Simulation summary

amorphous-phase InGaZnO4, In atom (bonded to 5 O; 3.24 Å from the defect) at interstitial H (charge -1; as a hydroxyl; nearest metals Zn at 2.4 Å, In at 2.6 Å, In at 2.6 Å, Zn at 2.8 Å and In at 3.2 Å) by DFT-r2SCAN (remark: such values missed their lab check, which had only other elements; a learned potential made the glass; it may ionize in a larger cell; metals trap two of the electrons, and in HSE06 such forms are almost never as stable as charge +1; includes a lasting rearrangement of the glass) -> ¹¹⁵In quadrupolar coupling constant C_Q 91 MHz, asymmetry parameter η of the electric field gradient tensor 0.43